- β-trilithium nitride, (10-10) in-plane biaxial strain of +2.25%, no out-of-plane cell relaxation: GGA-PBE mean electronic relative permittivity 5.429, long-wavelength refractive index (mean over directions) 2.330; vs experimental value: unstrained Li3N (P6/mmm): refractive index = 2.12 (at 589 nm)